Computed values

Crystal  Symmetry  Functional  Shear modulus [GPa]  E [GPa]  ν  D_calc [g/cm^3]  Bulk modulus of elasticity [GPa]  Elastic anisotropy (universal index)
Ba2SrPd  Immm, No. 71  r2SCAN+rVV10  8.9  22.0  0.24  4.10  13.4  0.45
ZrSnSi2O7  C2, No. 5  r2SCAN  59.6  154  0.29  4.47  116  1.5
Sr4Pd5PtP6  Immm, No. 71  r2SCAN  49.0  127  0.29  6.88  101  0.11
ScCrC2  P6_3/mmc, No. 194  r2SCAN  139  335  0.21  4.83  189  0.10